Computed values

crystal & case & functional & remark & ³¹P A-tensor principal component of least magnitude [MHz] & ³¹P A-tensor principal component of second-largest magnitude [MHz] & ³¹P A-tensor principal component of greatest magnitude [MHz] \\
\hline
zinc-blende indium monophosphide & O incorporated on the P sublattice next to O incorporated on the P sublattice, charge +1, spin 1/2, about Cs symmetry, nucleus: P with 4 In at 2.55 to 2.62 Å, 2.62 Å from the atom with the most spin, mean of 2 alike & HSE06 & this charge is never the stable one; the isotropic part lacks core polarization & 126 & 129 & 239 \\